crystal & symmetry & system & method & remark & result \\
\hline
alpha-quartz silica & P3₂21, #154 & S_O–Hᵢ complex, total magnetic moment 1 μB for q = 0 and 0 μB for q = -1, metastable configuration at q = 0 & DD-r2SCAN & one charge is never the lowest (negative U); one vibration describes it poorly; such barriers missed their lab check, and real ones can be far lower & Eb (Marcus), electron capture, q = 0 1.93 eV \\
HfO₂(1̄11) (monoclinic, fluorinated, 18.3 F/nm²) & - & one impact of a neutral 25 eV Br atom, normally incident, aimed 1.14 Å from F at height 1.0 Å and 1.30 Å from Hf at depth 0.5 Å, substrate temperature 0 K, depths relative to the highest substrate atom, negative above it & r2SCAN molecular dynamics & one trajectory, not a mean & kinetic energy of the substrate at t = 1.2 fs 0.00 eV; kinetic energy of the substrate at t = 9.3 fs 0.00 eV; kinetic energy of the substrate at t = 17.4 fs 0.01 eV; kinetic energy of the substrate at t = 25.6 fs 0.37 eV; kinetic energy of the substrate at t = 34.7 fs 3.55 eV; kinetic energy of the substrate at t = 45.1 fs 3.71 eV \\
3C-silicon carbide & - & Coᵢ, net charge: +1, number of unpaired electrons: 2 & HSE06 & from a small supercell, whose images affect the defect strongly & shortest Co–C interatomic distance 1.81 Å; spring constant for stretching between cobalt and the closest carbon atom 16.2 eV/Å²; Co–C distance (2nd to 4th nearest C atoms) 2.02 Å; k_stretch(Co–C) for the 2nd–4th closest C atoms to Co 10.7 eV/Å²; Co–Si interatomic distance (3 closest Si neighbours) 2.23 Å; radial force constant kr between Co and each of its 3 nearest Si neighbours 7.4 eV/Å² \\
surface reaction CH₂CCH(CH₂)O* + O* ⟶ CH₂CH(O)CCH* + OH* on the Rh(100) slab & - & - & harmonic transition-state theory on RPBE//rev-vdW-DF2 & a lower path, on which other bonds change too, may exist & log10 of the forward rate constant in site⁻¹ s⁻¹ at 200 °C and unit coverages 2.2; log10 of the forward rate constant in site⁻¹ s⁻¹ at 300 °C and unit coverages 4.0; log10 of the forward rate constant in site⁻¹ s⁻¹ at 400 °C and unit coverages 5.3; log10 of the reverse rate constant in s⁻¹ at 300 °C, per site at unit coverages 0.0 \\
hexagonal gallium nitride & - & Os_Ga, charge 0, spin 1/2, about Cs symmetry, nucleus: Os with 4 N at 1.98 to 2.07 Å, part of the defect and with the most spin & HSE06 & - & net spin within the atom's Voronoi cell 0.635 electrons; s-orbital spin population in the atom's PAW sphere 0.057 electrons; p contribution to the site's PAW-sphere spin magnetisation 0.017 electrons; d-orbital spin population in the atom's PAW sphere 0.515 electrons; f component of the site's PAW-sphere spin magnetisation 0.001 electrons \\
(0001) face of beta-Si₃N₄ carrying 6.0 NH₂ sites and 6.0 NH sites per nm² & - & band of the rock of NH2 bonded to Si (mixed with the Si-N stretch of NH2 bonded to Si; motion of the slab's own bonds; the lower in wavenumber of 2 such; one mode per cell) at the reacting site after the step N-H* + HfBr4 → N-HfBr3* + HBr, 1.5 nm² per periodic cell & rev-vdW-DF2 & not checked against measurements; the product may have lower forms; less sure, as it couples to atoms that were held & infrared intensity per cell for polarization perpendicular to the surface 0.0 km/mol \\
m-zirconia & - & Sn_Zr, overall spin moment 1 μB when the defect charge is -1, 0 μB when it is -2 & r2SCAN & one charge is never the lowest (negative U) & generalised configuration coordinate offset ΔQ between the -1 and -2 charge states 2.04 amu^½ Å; maximum atomic displacement between charge states -1 and -2 0.19 Å \\
Mo(110) with no preadsorbed species & - & band of the bend of CH bonded to two C and two Mo (mixed with the C-C stretch of C bonded to three C and Mo; one mode per cell) at the reacting site after the step Pt(MeCp)Me3 → Pt(MeCp)Me2* + Me*, 1.1 nm² per periodic cell & r2SCAN+rVV10 & other bonds also changed, which the equation doesn't show; the product may have lower forms & contrib. of named motion to band 50 % \\